Calculated properties

Within PBEsol, a (0 1 0) slab of orthorhombic PdAu4Al in Amm2 (6.0 Å film) (remark: doubtful) is found to have an electron work function of 4.85 eV. The (110) surface of Cu2HgSnS4 in Pmn21 (10.1 Å film) was studied in r2SCAN, where its ionization energy equals 4.97 eV. A (1 0 0) slab of tetragonal B2NP in P-4m2 (13.0 Å film) was studied in r2SCAN, where its calculated band gap equals 0.41 eV. Within r2SCAN, orthorhombic BaCaCdSb2 in Cmc21 is found to have an electron effective mass of 0.29 m_e. Within PBEsol, a neutral Te vacancy (site 2 of 8) in Cd3Zn5Te8 in R3m (48-atom cell, from the pure elements) is found to have an E_f of 2.73 eV. monoclinic ScCu2O4 in C2/c was studied in vdW-DF2 (remark: doubtful: the cells may differ in a second way, such as a distortion that only some of them made, so their differences needn't come from the stated change), where its DOS near EF (about ±0.4 eV) equals 0.393 states/eV per atom, its spin polarization near the Fermi level equals 32.17 % and its largest single-site spin moment (m_max) equals 0.240 μ_B. Within r2SCAN, neutral V_Sn (next to 3 Cu) in triclinic Sr3CuSn3 in P-1 (28-atom cell, from the pure elements) is found to have an E_f of 1.56 eV. Within PBEsol, monoclinic Y6SiS5 in C2/m is found to have a DOS near EF (about ±0.4 eV) of 0.373 states/eV per atom. Bi_Sn (7-fold site) in cubic Ru3Sn7 in Im-3m (1 in 28) was studied in PBEsol, where its substitutional energy equals 0.32 eV. Within PBEsol, a (1 0 0) slab of monoclinic HfZr5N5 in C2/m (4.8 Å film) is found to have a surface energy σ of 3.15 J m⁻². rhombohedral Sc4AgCu2Zn in R-3m was studied in r²SCAN+SOC, where its DOS near EF (about ±0.4 eV) equals 0.751 states/eV per atom. A (1 0 0) slab of tetragonal Hf2RuSi2 in P4/mbm (12.5 Å film) was studied in r2SCAN, where its calculated band gap equals 0.00 eV. Within PBEsol, neutral In_Hf in tetragonal Hf2In4Ga in P4/mbm (28-atom cell) is found to have a DOS near EF (about ±0.4 eV) of 0.480 states/eV per atom. A (110) film of Pd2AuZn (about 9 Å thick, with Mg for the outermost Au) was studied in HSE06, where its calculated band gap equals 0.00 eV. Ti2Nb in I4/mmm was studied in r2SCAN, where its DOS near EF (about ±0.2 eV) equals 1.654 states/eV per atom and its mean Fermi speed equals 2.829 10⁵ m/s. monoclinic ordered Mg0.25Cd0.75Se0.25S0.25Te0.5 in Cm was studied in PBEsol, where its electron effective mass equals 0.09 m_e.